Simulation summary

Calculations on La$_{Ca}$ in Cs$_{2}$Ca$_{2}$PAs (P4mm, tetragonal) (substitution level 1/8) with r2SCAN (remark: doubtful) yield a net spin moment of the cell of 0.081 μB and a largest spin moment on one atom of 0.013 μB.
Calculations on a neutral B interstitial in Zr4CuC2 (Cmcm) (28-atom cell, from the pure elements) with MS1 (remark: doubtful: it includes the strain energy of another functional's geometry) yield a formation energy of 1.16 eV.